Crystal & Space group & Case & Theory & Remark & top zone-centre optical mode [cm⁻¹] \\
\hline
Al4SbP3 & P21 & on the lattice of Al4SbAs3 & r2SCAN & without LO-TO splitting & 406 \\
HfCuAl intermetallic & P6̄m2 & - & HSE06 & without LO-TO splitting & 344 \\
CaMg₂Ag₃ intermetallic & P4/mmm & - & PBEsol & without LO-TO splitting & 232 \\
PbIrF6 & R-3 & - & r2SCAN & without LO-TO splitting & 607 \\